Computed values

We ran rVV10 on Hf<sub>3</sub>W<sub>3</sub>Mo<sub>2</sub>N<sub>8</sub> [Pm, #6] (remark: doubtful: it includes the strain energy of another functional's geometry) and found that its energy of mixing from W3MoN4 and Hf3MoN4 in the Pmn21 structure is -125.1 meV/atom.
We ran rVV10 on HfW<sub>2</sub>MoN<sub>4</sub> [Pm, #6] (remark: doubtful: it includes the strain energy of another functional's geometry) and found that its energy of mixing from W3MoN4 and Hf3MoN4 in the Pmn21 structure is -92.54 meV/atom.